Computed values

Within DFT-r2SCAN, a neutral missing N atom (site 1 of 2) in Sc10Ge4N3 in I4/mmm, No. 139 (supercell size: 34 atoms) is found to have a mean density of states in a window of roughly ±0.4 eV centred on EF of 0.684 states/eV per atom.

Within DFT-HSE06, a neutral missing H atom in CaZnPH in R-3m, No. 166 (supercell size: 32 atoms) (remark: doubtful) is found to have a computed max. energy gap near EF of 0.574 eV.

Within DFT-PBEsol, a K2CdSnS4(100) slab in C2, No. 5 (17.7 Å thin film) is found to have a γ_surf of 0.25 J/m².

Within DFT-PBEsol, ZrCoGe in P4/nmm, No. 129 is found to have a C33 of 295.4 GPa, a C44 of 81.18 GPa, an isotropic Poisson ratio (VRH) of 0.271, a polycrystalline longitudinal sound velocity of 5.946 km/s, a transverse elastic wave velocity in the polycrystal of 3.334 km/s and an elastic-constant Debye temperature TD of 445.1 K.